{"compound": "NO adsorbed on Si-terminated tetragonal WSi₂(112)", "system": "cell cross-section 1.24 nm^2", "method": "rev-vdW-DF2", "remark": "the surface itself rearranges", "work function (3.2 per nm²) [eV]": 5.60, "mean Bader charge per adsorbate (3.2 per nm²) [e]": -2.22, "work function (4.8 per nm²) [eV]": 5.90, "mean Bader charge per adsorbate (4.8 per nm²) [e]": -2.21}
{"compound": "the gas-phase dissociative ionization e⁻ + InFBr → InBr + F⁺ + 2 e⁻", "method": "PBE0-D3(BJ)//ωB97X-D3(BJ)", "remark": "not checked against measurements", "thermochemical threshold energy at 0 K [eV]": 20.16}
{"compound": "CCHCHC adsorbed on the Ru(0001) surface", "method": "optB88-vdW//rev-vdW-DF2", "remark": "the same calculation in rev-vdW-DF2 missed its lab check", "formation energy (against CH4(g) and H2(g)) [eV]": 3.55}
{"compound": "monoclinic HfO₂", "space_group": "P2₁/c", "system": "indium-for-hafnium substitution next to a vacant oxygen site, charge -2, spin 1/2, on the O site with 3 Hf at a mean 2.08 Å, about C1 symmetry, nucleus: Hf with 7 O at 2.05 to 2.23 Å, 3.42 Å from the atom with the most spin", "method": "DD-PBE0 on HSE06 geometries", "net spin on the atom (in its Voronoi cell) [electrons]": 0.013}
{"compound": "the gas-phase dissociation ScHCl2 → ScCl2 + H", "method": "PBE0-D3(BJ)//ωB97X-D3(BJ)", "remark": "not checked against measurements", "bond dissociation energy at 0 K [eV]": 2.94}
{"compound": "electron-attachment-induced cleavage of vapor-phase WHCl₃ into neutral WCl₃ and the atomic hydrogen anion", "method": "r2SCAN-D4//ωB97X-D3(BJ)", "remark": "not checked against measurements", "thermochemical threshold energy at 0 K [eV]": 2.19}
{"compound": "NiAl", "space_group": "Pm-3m", "system": "step along [010] on the Al-ended (100) surface, unreconstructed, one layer high, from the vicinal (301) surface with terraces 8.6 Å wide, second lowest-energy edge termination in PBEsol at midway chemical potentials, whose least coordinated atom is Al with 6 neighbours, with 0.5 more Al atoms per period than the crystal and its terraces would have", "method": "PBEsol", "remark": "such dipoles came out smaller than the few measured ones", "step dipole moment per period (positive if it lowers the work function) [D]": -0.120}
{"compound": "vapor-phase oxidative addition (OA) step RhH(CO)₃ + HI → RhH₂I(CO)₃", "method": "transition-state theory with Eckart tunneling on PBE0-D3(BJ)//ωB97X-D3(BJ)", "remark": "the same calculation in ωB97M-V missed its lab check on rates; part of the path wasn't followed, so the barrier may be higher; overstated, as the saddle lies below the reactants; may be far slower at low pressure", "log10 of the rate constant in cm³ molecule⁻¹ s⁻¹ (100 °C, high-pressure limit)": -10.5, "log10 of the rate constant in cm³ molecule⁻¹ s⁻¹ (200 °C, high-pressure limit)": -11.1, "log10 of the rate constant in cm³ molecule⁻¹ s⁻¹ (300 °C, high-pressure limit)": -11.4, "log10 of the rate constant in cm³ molecule⁻¹ s⁻¹ (400 °C, high-pressure limit)": -11.7}
{"compound": "BHCl adsorbed on Mo(321)", "method": "rev-vdW-DF2", "remark": "this method missed its lab check; some starts fell apart, so it may be short-lived", "formation energy (against BH3(g), HCl(g) and H2(g)) [eV]": -3.15}
{"compound": "rutile (TiO₂)", "system": "vacant titanium site, charge 0, spin 1, about C1 symmetry, nucleus: O with 2 Ti at 1.79 to 1.81 Å, 2.45 Å from the atom with the most spin", "method": "HSE06", "remark": "the state is in doubt", "principal ¹⁷O hyperfine value (smallest in size) [MHz]": -0.44, "principal ¹⁷O hyperfine value (middle in size) [MHz]": -0.74, "principal ¹⁷O hyperfine value (largest in size) [MHz]": -7.25, "core-polarization part of the isotropic ¹⁷O hyperfine coupling [MHz]": 1.62}
{"compound": "an extra Cu atom in silicon-rich hydrogenated amorphous silicon nitride (SiN:H) with 13% H", "system": "charge +1, Fermi level at mid-gap, mean over cells' lowest sites", "method": "DD-PBE0 on r2SCAN geometries", "remark": "not checked against measurements; the glass is a bond-switching model", "solution energy (against a free Cu atom) [eV]": -1.76}
{"compound": "gas-phase reaction e + CF₃CH₂CHF₂ → CHF₂CHCF₃⁺ + H + 2e with rearrangement of the fragment ion", "system": "parent molecule: 1,1,1,3,3-pentafluoropropane", "method": "CCSD(T)//ωB97X-D3(BJ)", "thermochemical threshold energy at 0 K [eV]": 13.59}